Computed values

Calculations on Hf2OsIn (P4/mmm) (on the lattice of Hf2FeIn) with PET-OMat-S (machine-learned potential) yield a K0 of 155 GPa.
With evGW0@r2SCAN, we obtain for monoclinic Ge4SeTe3 (Cm) a theoretical direct gap Eg,dir of 0.807 eV.
Calculations on Fe3Co2Pt6Ni (Amm2) with OFR2 yield an average DOS within approximately ±0.4 eV of the Fermi level of 0.872 states/eV per atom, a spin polarisation of the electronic states near the Fermi level of -43.73 % and a largest local magnetic moment (spin contribution) of 3.062 μB.
With PBEsol, we obtain for rhombohedral RbClF6 (R-3m) a C33 of 28.49 GPa, a C44 of 5.26 GPa, a VRH Poisson's ratio of 0.306, a vL (polycrystal) of 2.756 km s⁻¹, a speed of sound (shear waves, polycrystal) of 1.458 km s⁻¹ and an elastic Debye temperature θD of 191.7 K.